Calculated properties

Crystal & Case & Functional & Remark & log10 of the uptake rate ratio of Cu(111) to HfO2 at 150 °C & log10 of the uptake rate ratio of Cu(111) to HfO2 at 250 °C & log10 of the uptake rate ratio of Cu(111) to HfO2 at 350 °C \\
\hline
clean Cu(111) surface versus an a-HfO2 surface with 6.7 OH groups per nm² & initial uptake of (cyclopentadienyl)tris(dimethylamido)hafnium after the inhibitor 3-hexyne (100 Pa; a full layer wherever it stays), precursor partial pressure 10 Pa & transition-state theory on optB88-vdW//r²SCAN+rVV10 (no better than guessing on published processes) & r2SCAN+rVV10 missed its lab check on sticking probabilities; first steps on ideal surfaces, not a film's selectivity; one patch of a glass that a learned potential made; this approach missed its lab check on selectivity; uptake on Cu(111) is rough & -0.1 & -0.8 & -1.6 \\